crystal, space group, system, functional, remark, result
IrLa2Ge3, Fmmm, "Fe on the Ir site (FeIr), 1 of 4 replaced", PBEsol+DMFT, -, largest lasting moment of a d shell in the paramagnet 2.081 μB; largest instantaneous moment of a d shell 2.418 μB
WV6Ge, Pm-3, "Zr on the W site (Zr_W), 1 of 4 replaced", PBEsol+DMFT, -, largest lasting moment of a d shell in the paramagnet 0.218 μB; largest instantaneous moment of a d shell 1.891 μB
NbRbKBr2I4, C2, -, PBEsol+DMFT, -, largest lasting moment of a d shell in the paramagnet 0.975 μB; largest instantaneous moment of a d shell 1.722 μB
Ta3TiC4, I4/mmm, -, PBEsol+DMFT, -, largest lasting moment of a d shell in the paramagnet 0.000 μB; largest instantaneous moment of a d shell 1.502 μB; mass enhancement of the quasiparticles 1.025
Pd2PtFe2Mn, P-1, -, PBEsol+DMFT, -, largest lasting moment of a d shell in the paramagnet 3.878 μB; largest instantaneous moment of a d shell 3.984 μB
InAgNi4, F-43m, "Au on the Ag site (AuAg), 1 of 4 replaced", PBEsol+DMFT, not the ground state, largest lasting moment of a d shell in the paramagnet 0.186 μB; largest instantaneous moment of a d shell 1.004 μB
CrMo5W2N8, P3m1, "C on the N site (CN) (site 5 of 8), 12.5% C substitution", PBEsol+DMFT, -, largest lasting moment of a d shell in the paramagnet 0.752 μB; largest instantaneous moment of a d shell 2.031 μB
Sc4FeCo3, I4/mmm, -, PBEsol+DMFT, -, largest lasting moment of a d shell in the paramagnet 0.370 μB; largest instantaneous moment of a d shell 1.681 μB; mass enhancement of the quasiparticles 1.383
RhFe4Nb, F-43m, "Hf on the Nb site (HfNb), 1 of 4 replaced", PBEsol+DMFT, -, largest lasting moment of a d shell in the paramagnet 1.197 μB; largest instantaneous moment of a d shell 2.089 μB
β-MoGe2, I4/mmm, "Mn on the Ge site (MnGe), 5.56% Mn substitution", PBEsol+DMFT, -, largest lasting moment of a d shell in the paramagnet 3.554 μB; largest instantaneous moment of a d shell 3.716 μB
AlCuNiCo, F-43m, -, PBEsol+DMFT, -, largest lasting moment of a d shell in the paramagnet 0.322 μB; largest instantaneous moment of a d shell 1.393 μB; mass enhancement of the quasiparticles 1.606
AlAuNiHf, P-3m1, -, PBEsol+DMFT, -, largest lasting moment of a d shell in the paramagnet 0.055 μB; largest instantaneous moment of a d shell 1.021 μB; mass enhancement of the quasiparticles 1.086
tetragonal MoO2, -, "(110) surface, 6.5 Å slab", PBEsol+DMFT, -, largest lasting moment of a d shell in the paramagnet 2.135 μB; largest instantaneous moment of a d shell 2.499 μB
SrIrCoO6, P312, -, PBEsol+DMFT, -, largest lasting moment of a d shell in the paramagnet 0.044 μB; largest instantaneous moment of a d shell 1.274 μB; mass enhancement of the quasiparticles 1.023
Sn4TaTi, I4/mcm, "Mo on the Ti site (MoTi), 1 of 4 replaced", PBEsol+DMFT, -, largest lasting moment of a d shell in the paramagnet 0.531 μB; largest instantaneous moment of a d shell 1.828 μB
MnYSiN, -, "film, in (100) orientation,, ~7 Å thick, indexed on the ordered crystal's axes, outermost Mn replaced by Ni", PBEsol+DMFT, -, largest lasting moment of a d shell in the paramagnet 1.498 μB; largest instantaneous moment of a d shell 2.360 μB
CoYF5, C2/c, -, PBEsol+DMFT, -, largest lasting moment of a d shell in the paramagnet 2.925 μB; largest instantaneous moment of a d shell 2.938 μB
Pd2La2PAsO2, P4mm, -, PBEsol+DMFT, -, largest lasting moment of a d shell in the paramagnet 0.019 μB; largest instantaneous moment of a d shell 0.805 μB; mass enhancement of the quasiparticles 1.021
MnWTa2, Fm-3m, "(110) surface, 6.6 Å slab", PBEsol+DMFT, -, largest lasting moment of a d shell in the paramagnet 1.781 μB; largest instantaneous moment of a d shell 2.632 μB; mass enhancement of the quasiparticles 1.919
Co3Cr, P4/mmm, -, PBEsol+DMFT, -, largest lasting moment of a d shell in the paramagnet 0.731 μB; largest instantaneous moment of a d shell 2.094 μB
Cu4Ag2Ni, Cm, -, PBEsol+DMFT, -, largest lasting moment of a d shell in the paramagnet 0.184 μB; largest instantaneous moment of a d shell 0.968 μB; mass enhancement of the quasiparticles 1.391
marcasite-type RuN2, -, "(001) surface, 5.3 Å slab", PBEsol+DMFT, -, largest lasting moment of a d shell in the paramagnet 0.091 μB; largest instantaneous moment of a d shell 1.464 μB
GaRh3, Pm-3m, -, PBEsol+DMFT, -, largest lasting moment of a d shell in the paramagnet 0.121 μB; largest instantaneous moment of a d shell 1.257 μB; mass enhancement of the quasiparticles 1.200
WPt6Ni, P4/mmm, -, PBEsol+DMFT, -, largest lasting moment of a d shell in the paramagnet 0.755 μB; largest instantaneous moment of a d shell 1.047 μB
Ru2CoAg, P3m1, "(11-20) surface, 4.0 Å film", PBEsol+DMFT, -, largest lasting moment of a d shell in the paramagnet 1.361 μB; largest instantaneous moment of a d shell 1.805 μB; mass enhancement of the quasiparticles 3.009
AlTa2TiC2, P63/mmc, "Sn on the Al site (SnAl), 1 of 8 replaced", PBEsol+DMFT, -, largest lasting moment of a d shell in the paramagnet 0.033 μB; largest instantaneous moment of a d shell 1.525 μB
Al3Fe, P42/mnm, -, PBEsol+DMFT, -, largest lasting moment of a d shell in the paramagnet 0.025 μB; largest instantaneous moment of a d shell 1.601 μB
In2CrSe4, Imma, "neutral antisite Cr on the In sublattice (CrIn) (6-fold site), 28-atom simulation cell", PBEsol+DMFT, -, largest lasting moment of a d shell in the paramagnet 3.856 μB; largest instantaneous moment of a d shell 3.995 μB
La2PdPtPAsO2, Pmm2, -, PBEsol+DMFT, -, largest lasting moment of a d shell in the paramagnet 0.031 μB; largest instantaneous moment of a d shell 0.783 μB; mass enhancement of the quasiparticles 1.010
TiTaP2, Pc, -, PBEsol+DMFT, -, largest lasting moment of a d shell in the paramagnet 0.154 μB; largest instantaneous moment of a d shell 1.605 μB; mass enhancement of the quasiparticles 1.099
AlCo4Mn3, I4/mmm, -, PBEsol+DMFT, -, largest lasting moment of a d shell in the paramagnet 3.248 μB; largest instantaneous moment of a d shell 3.467 μB
CrFe3Ir4, I4/mmm, -, PBEsol+DMFT, -, largest lasting moment of a d shell in the paramagnet 1.229 μB; largest instantaneous moment of a d shell 2.173 μB; mass enhancement of the quasiparticles 1.951